DFT results

With PBEsol, we obtain for RbPN2 (Fd-3m, No. 227) a total (electronic + ionic) dielectric constant of 13.4.